Simulation summary

According to DFT-r2SCAN, Li2 O3 Pd2 in P-1, No. 2 has a mass per unit volume of 5.64 g cm⁻³ and a cohesive energy (E_coh) of 4.00 eV atom⁻¹.
At the DFT-r2SCAN level, Lu5 Se4 in R-3m, No. 166 shows a mass per unit volume of 9.40 g cm⁻³, a formation energy ΔEcp relative to the most competing phases of 55 meV atom⁻¹, a cohesive energy (E_coh) of 5.08 eV atom⁻¹ and a DOS(EF) of 0.48 per eV per atom.
According to DFT-r2SCAN, O4 Rh1 V1 in Pnc2, No. 30 has a mass per unit volume of 6.01 g cm⁻³, a formation energy ΔEcp relative to the most competing phases of 7 meV atom⁻¹ and a cohesive energy (E_coh) of 5.42 eV atom⁻¹.
At the DFT-PBE level, B3 N1 O3 in R3m, No. 160 shows a mass per unit volume of 3.41 g cm⁻³, a formation energy ΔEcp relative to the most competing phases of 351 meV atom⁻¹ and a cohesive energy (E_coh) of 6.47 eV atom⁻¹.
At the DFT-r2SCAN level, Ge1 Hg1 S4 Tl2 in Pmn2_1, No. 31 shows a mass per unit volume of 5.77 g cm⁻³, a formation energy ΔEcp relative to the most competing phases of 48 meV atom⁻¹ and a cohesive energy (E_coh) of 2.93 eV atom⁻¹.
At the DFT-r2SCAN level, RbSnCl3 in P63mc (no spin) shows a mass per unit volume of 1.94 g cm⁻³ and a cohesive energy (E_coh) of 3.15 eV atom⁻¹.
According to DFT-r2SCAN, ScFe6Ge6 in P6/mmm has a mass per unit volume of 7.53 g cm⁻³, a formation energy ΔEcp relative to the most competing phases of -26 meV atom⁻¹, a cohesive energy (E_coh) of 4.46 eV atom⁻¹ and a DOS(EF) of 0.41 per eV per atom.
According to DFT-r2SCAN, Hf1 Ir1 Zr1 in I4mm, No. 107 has a mass per unit volume of 13.48 g cm⁻³, a formation energy ΔEcp relative to the most competing phases of 126 meV atom⁻¹, a cohesive energy (E_coh) of 7.08 eV atom⁻¹ and a DOS(EF) of 0.63 per eV per atom.
According to DFT-r2SCAN, H6 Mg1 Na2 Rh1 in Fm-3m, No. 225 has a mass per unit volume of 2.99 g cm⁻³, a formation energy ΔEcp relative to the most competing phases of 77 meV atom⁻¹, a cohesive energy (E_coh) of 2.65 eV atom⁻¹ and a DOS(EF) of 0.13 per eV per atom.
According to DFT-r2SCAN, Ba1 Fe2 O5 Sr1 in Immm, No. 71 has a mass per unit volume of 5.53 g cm⁻³, a formation energy ΔEcp relative to the most competing phases of 107 meV atom⁻¹ and a cohesive energy (E_coh) of 5.30 eV atom⁻¹.
At the DFT-r2SCAN level, Ba2 Cs1 Tl1 in Fm-3m, No. 225 shows a mass per unit volume of 5.77 g cm⁻³, a formation energy ΔEcp relative to the most competing phases of 154 meV atom⁻¹, a cohesive energy (E_coh) of 1.86 eV atom⁻¹ and a DOS(EF) of 0.29 per eV per atom.
According to DFT-PBE, La2 O9 Sc2 Y2 in C2/m, No. 12 has a mass per unit volume of 5.42 g cm⁻³, a formation energy ΔEcp relative to the most competing phases of 82 meV atom⁻¹ and a cohesive energy (E_coh) of 7.00 eV atom⁻¹.
According to DFT-r2SCAN, Li2 O5 Pb2 in P2_1/m, No. 11 has a mass per unit volume of 7.04 g cm⁻³, a formation energy ΔEcp relative to the most competing phases of 43 meV atom⁻¹ and a cohesive energy (E_coh) of 3.89 eV atom⁻¹.
At the r2SCAN+U level, Co1 F1 I5 Zr1 in P1, No. 1 shows a mass per unit volume of 4.41 g cm⁻³ and a formation energy ΔEcp relative to the most competing phases of 78 meV atom⁻¹.
At the DFT-r2SCAN level, Ag2PdO2 in Immm shows a mass per unit volume of 8.63 g cm⁻³, a formation energy ΔEcp relative to the most competing phases of 33 meV atom⁻¹ and a cohesive energy (E_coh) of 3.42 eV atom⁻¹.
According to DFT-r2SCAN, cubic double perovskite Sr2AlSbO6 has a mass per unit volume of 5.94 g cm⁻³ and a formation energy ΔEcp relative to the most competing phases of -39 meV atom⁻¹.
According to r2SCAN+rVV10, Cl3 Cr2 I3 in P1, No. 1 has a mass per unit volume of 4.24 g cm⁻³, a formation energy ΔEcp relative to the most competing phases of 34 meV atom⁻¹ and a cohesive energy (E_coh) of 3.06 eV atom⁻¹.
According to r2SCAN+rVV10, Cl3 Nb1 Rb1 in P-6m2, No. 187 has a mass per unit volume of 3.70 g cm⁻³, a formation energy ΔEcp relative to the most competing phases of 131 meV atom⁻¹ and a cohesive energy (E_coh) of 4.04 eV atom⁻¹.
At the DFT-r2SCAN level, Li2Pt3Cu in P63/mmc shows a mass per unit volume of 13.44 g cm⁻³, a cohesive energy (E_coh) of 4.49 eV atom⁻¹ and a DOS(EF) of 0.31 per eV per atom.
At the r2SCAN+rVV10 level, Se3 Si1 Tl2 in P-1, No. 2 shows a mass per unit volume of 6.53 g cm⁻³, a formation energy ΔEcp relative to the most competing phases of -23 meV atom⁻¹ and a cohesive energy (E_coh) of 3.49 eV atom⁻¹. When it is measured, the density is 6.49 g/cm³ (triclinic, X-ray density).
According to DFT-r2SCAN, N4 P2 Sr1 in Ima2, No. 46 has a mass per unit volume of 3.94 g cm⁻³, a formation energy ΔEcp relative to the most competing phases of 17 meV atom⁻¹ and a cohesive energy (E_coh) of 5.00 eV atom⁻¹.
At the DFT-r2SCAN level, F4 Na2 Pb1 in Fd-3m, No. 227 shows a mass per unit volume of 4.83 g cm⁻³ and a cohesive energy (E_coh) of 3.92 eV atom⁻¹.
According to DFT-r2SCAN, B4 Ti1 Zr1 in Immm, No. 71 has a mass per unit volume of 5.33 g cm⁻³, a formation energy ΔEcp relative to the most competing phases of 49 meV atom⁻¹, a cohesive energy (E_coh) of 6.90 eV atom⁻¹ and a DOS(EF) of 0.11 per eV per atom.
At the DFT-r2SCAN level, Nb2FeB2 in P4/mbm shows a mass per unit volume of 7.65 g cm⁻³, a formation energy ΔEcp relative to the most competing phases of 19 meV atom⁻¹, a cohesive energy (E_coh) of 6.64 eV atom⁻¹ and a DOS(EF) of 0.32 per eV per atom.